| Compound | System | Method | Remark | E_bind(H) w.r.t. H_i 7.0 Å into 4H-SiC, positive if bound, E_F at VBM(4H-SiC) [eV] | Energy gained by moving H from an interstitial site 7.0 Å into 4H-SiC to the bound site, E_F at the gap centre of 4H-SiC [eV] |
|---|---|---|---|---|---|
| a C vacancy with added H near the interface of SiO2 on the polar faces of 4H-SiC | 3.8 Å into the 4H-SiC from interface 1, the Si face, (0001), of 4H-SiC against SiO2 | r²SCAN | one site in one model; not checked against measurements | 0.88 | 2.72 |